Calculations on fluorinated wurtzite ZnO(0001), with 5.6 bridging F per nm², after adsorbing 1.8 HF per nm² (1.08 nm² cell) with r2SCAN+rVV10 (remark: a rebuilt layer, which a real surface needn't reach; from a provisional projection; the polar slab has an unscreened field) yield an initial mean ICOHP of the O–Zn back bonds that survive modification, for surface O that ends up lifted and bonded to 1 added H of -2.05 eV and an ICOHP on the modified surface averaged over the intact backbonds to Zn neighbors of a raised surface O bearing 1 added H of -1.72 eV.